a Fe₃Mn₃Si₂(112̄0) slab (R3m) was studied in r2SCAN, where its work function equals 4.52 eV. a Sb₂SiTa₅(211) slab (I4/mcm) was studied in r2SCAN+rVV10, where its work function equals 4.02 eV. Within r2SCAN, an ordered Mg₀.₂Cd₀.₈Cu(105) slab (P4/mmm) is found to have a work function of 4.38 eV. a Nb₄Si₃W(110) slab (I4/mcm) was studied in r2SCAN, where its work function equals 4.52 eV. Within r2SCAN, the (221) surface of L12 HfPt3 (Pm-3m) is found to have a work function of 4.62 eV. Within r2SCAN, an InNi₂O₄(311) slab (Fd3̄m) is found to have a work function of 4.98 eV. a F₃Nb₂O₃(0001) slab (R3̄m) was studied in r2SCAN, where its work function equals 5.20 eV. Within r2SCAN, an Al₄AuSr(112) slab (Cmcm) is found to have a work function of 3.78 eV. a C₂Mo₂Ti(001) slab (Cmcm) was studied in r2SCAN, where its work function equals 3.61 eV. Within r2SCAN, the (10-12) surface of Y7In2CN4 (P-3m1) is found to have a work function of 2.87 eV. Within PBEsol, a Tc₄TiV(116) slab (P4/mmm) is found to have a work function of 4.22 eV. Within r2SCAN, a Be₂C₇Ti₆(0001) slab (R3̄m) is found to have a work function of 3.98 eV. a Ca₂O₇Sc₄(121̄) slab (P1̄) was studied in r2SCAN, where its work function equals 2.64 eV. The (112) surface of ZrAg2 (I4/mmm) was studied in r2SCAN, where its work function equals 3.67 eV. a MoSi2-type Al₂Os(001) slab was studied in r2SCAN, where its work function equals 3.06 eV. a Co₄Zn₉(100) slab (I4̄3m) was studied in r2SCAN, where its work function equals 4.57 eV. a CrRh₃(0001) slab (P6₃/mmc) was studied in r2SCAN, where its work function equals 4.97 eV. a Bi₃O₃S(0001) slab (P3̄1m) was studied in r2SCAN, where its work function equals 3.73 eV. an Ag₂CaSi₂(112) slab (Pmma) was studied in r2SCAN, where its work function equals 4.16 eV. an Au₂Cd₂Cs(001) slab (I4/mmm) was studied in r2SCAN+rVV10, where its work function equals 2.13 eV. a Be₂MgPt₂(210) slab (P4₂/mnm) was studied in PBEsol, where its work function equals 3.95 eV. a GaNY₃(210) slab (Pm3̄m) was studied in r2SCAN, where its work function equals 3.23 eV. Within PBEsol, a GePb₃Tm₅(101̄1) slab (P6₃/mcm) is found to have a work function of 3.48 eV. The (210) surface of ReRuAl (P4mm) was studied in PBEsol, where its work function equals 4.64 eV. Within r2SCAN, a Si₄Zr₅(102) slab (P4₁2₁2) is found to have a work function of 3.81 eV. Within r2SCAN, an OTa₈(112) slab (I4/mmm) is found to have a work function of 4.04 eV. Within r2SCAN, a B₄ErW(010) slab (Cmmm) is found to have a work function of 3.61 eV. Within r2SCAN, an ordered Ba₀.₅Ca₀.₅Tl₃(112) slab (P4/mmm) is found to have a work function of 3.20 eV. a PbTe₃(114) slab (P4/mmm) was studied in r2SCAN+rVV10, where its work function equals 4.70 eV. Within PBEsol, a BCMoSc(010) slab (Cmcm) is found to have a work function of 2.75 eV. a CoGaGe₂Mg₂(112) slab (P4̄m2) (NM calculation) was studied in r2SCAN, where its work function equals 4.12 eV. Within r2SCAN, a C₄Mo₃Re₂(0001) slab (R3m) is found to have a work function of 4.59 eV.